MS-B86bl run on rhombohedral Cu2MoCl6 [R-3] finished: density of states within about 0.2 eV of the Fermi level = 0.480 states/eV per atom, spin polarisation near the Fermi level = 99.88 %, largest spin moment on one atom = 1.999 μB
N12 run on tetragonal SrAu2Al2(100) surface [P4/nmm], 4.4 Å film (remark: doubtful) finished: density of states within about 0.2 eV of the Fermi level = 0.519 states/eV per atom
vdW-DF3-opt1 run on cubic YAl(110) surface [Pm-3m], 7.6 Å film finished: density of states within about 0.2 eV of the Fermi level = 1.131 states/eV per atom
r2SCAN+D3(BJ) run on hexagonal Ti6Bi2P(10-10) surface [P-62m], 18.8 Å film finished: density of states within about 0.2 eV of the Fermi level = 0.828 states/eV per atom
PBEsol run on trigonal Pd2CuIn(11-20) surface [P3m1], 8.7 Å film finished: density of states within about 0.2 eV of the Fermi level = 0.439 states/eV per atom
HSE06 run on tetragonal MoRh2Co [I4/mmm] finished: density of states within about 0.2 eV of the Fermi level = 0.429 states/eV per atom, spin polarisation near the Fermi level = -20.03 %, largest spin moment on one atom = 2.338 μB
HSEsol run on tetragonal Sc4TiN5(110) surface [I4/mmm], 6.6 Å film finished: density of states within about 0.2 eV of the Fermi level = 0.123 states/eV per atom
N12 run on LaMn2SiN [Cmcm] (remark: not the ground state) finished: density of states within about 0.2 eV of the Fermi level = 0.736 states/eV per atom, spin polarisation near the Fermi level = -20.80 %, largest spin moment on one atom = 1.205 μB
r2SCAN+SOC run on La3Ag3In [P-1], (001) surface, 14.6 Å film finished: density of states within about 0.2 eV of the Fermi level = 0.909 states/eV per atom
PBEsol run on tetragonal ordered Sr2.5Ca0.5Zn2(110) surface [P4/mmm], 5.4 Å film (remark: doubtful) finished: density of states within about 0.2 eV of the Fermi level = 0.846 states/eV per atom
HSEsol run on Ti8Ta [I4/mmm], (110) surface, 18.4 Å film finished: density of states within about 0.2 eV of the Fermi level = 1.288 states/eV per atom
SOGGA run on monoclinic W4Ni3(010) surface [Cm], 6.6 Å film (remark: doubtful: the cell's symmetry or starting geometry may have kept it from a lower structure) finished: density of states within about 0.2 eV of the Fermi level = 1.177 states/eV per atom
PBEsol+SOC run on tetragonal CaFeNiSi2 [I-4m2] finished: density of states within about 0.2 eV of the Fermi level = 0.519 states/eV per atom
LDA run on tetragonal Ag5Cu4 [I4/mmm] finished: density of states within about 0.2 eV of the Fermi level = 0.306 states/eV per atom
PBEsol run on ZrFeNiSi2 [I-4m2], (100) surface, 5.6 Å film finished: density of states within about 0.2 eV of the Fermi level = 0.824 states/eV per atom, spin polarisation near the Fermi level = 8.46 %, largest spin moment on one atom = 1.282 μB
r2SCAN+SOC run on tetragonal Zr4NbZn5(110) surface [P4/mmm], 9.5 Å film finished: density of states within about 0.2 eV of the Fermi level = 0.759 states/eV per atom
LDA run on orthorhombic Nb5Co(100) surface [Cmmm], 9.1 Å film finished: density of states within about 0.2 eV of the Fermi level = 1.229 states/eV per atom
MS-PBEl run on monoclinic Au3Ag2In2(001) surface [C2/m], 12.9 Å film finished: density of states within about 0.2 eV of the Fermi level = 0.298 states/eV per atom
HSE06 run on cubic RuPdGa2(110) surface [Fm-3m], 4.3 Å film finished: density of states within about 0.2 eV of the Fermi level = 0.408 states/eV per atom
PBEsol run on monoclinic ZrTiN(001) surface [C2/m], 19.7 Å film finished: density of states within about 0.2 eV of the Fermi level = 0.898 states/eV per atom
HISS run on ZrAuGa [Pnma], (001) surface, 11.8 Å film finished: density of states within about 0.2 eV of the Fermi level = 0.607 states/eV per atom
r2SCAN run on tetragonal Zr2Rh2Au(100) surface [P4/mbm], 11.0 Å film (remark: doubtful: the cells may differ in a second way, such as a distortion that only some of them made, so their differences needn't come from the stated change) finished: density of states within about 0.2 eV of the Fermi level = 0.527 states/eV per atom
HSE06 run on LaPtGe3 [I4mm], (100) surface, 4.5 Å film finished: density of states within about 0.2 eV of the Fermi level = 0.356 states/eV per atom
optB88-vdW run on orthorhombic IrIn2O6(001) surface [Pnnm], 8.7 Å film finished: density of states within about 0.2 eV of the Fermi level = 0.517 states/eV per atom
HSE06 run on rhombohedral Pt3AuSb8(0001) surface [R-3], 7.5 Å film finished: density of states within about 0.2 eV of the Fermi level = 0.565 states/eV per atom
BLYP run on hexagonal PdAu3Cu2In3(10-10) surface [P-62m], 6.6 Å film finished: density of states within about 0.2 eV of the Fermi level = 0.420 states/eV per atom
HSE06 run on tetragonal ordered MgZr0.5Ti0.5(110) surface [P4mm], 10.5 Å film finished: density of states within about 0.2 eV of the Fermi level = 0.819 states/eV per atom
optB86b-vdW run on monoclinic NiCu2Al2(010) surface [Cm], 3.5 Å film (remark: doubtful) finished: density of states within about 0.2 eV of the Fermi level = 0.358 states/eV per atom
r2SCAN run on hexagonal Mg3Y3CuGe2 [P-62m] (remark: doubtful) finished: density of states within about 0.2 eV of the Fermi level = 0.236 states/eV per atom
HISS run on V2Ru, (0001) slab, about 13 Å thick ({111} on the underlying cubic axes), with Cr for the outermost V finished: density of states within about 0.2 eV of the Fermi level = 0.430 states/eV per atom
PBEsol run on monoclinic HfTi2CrC4(010) surface [C2/m], 7.7 Å film finished: density of states within about 0.2 eV of the Fermi level = 0.455 states/eV per atom, largest spin moment on one atom = 0.000 μB
PBEsol run on monoclinic Au6Ag2In(010) surface [C2/m], 4.2 Å film (remark: doubtful) finished: density of states within about 0.2 eV of the Fermi level = 0.299 states/eV per atom